{"compound": "SiO2 on 4H-SiC(1-100)", "system": "added C atom (bonded to 1 O at 1.11 Å and 1 Si at 2.00 Å with an angle of 175°; 5.2 Å into the amorphous SiO2 from the interface) at interstitial C (charge +2; 5.2 Å into the amorphous SiO2 from the interface) in a stack", "method": "HSE", "remark": "one small model of the interface; atoms move off their sites", "intrinsic-atomic-orbital (IAO) charge of C (ground state) [e]": 0.37}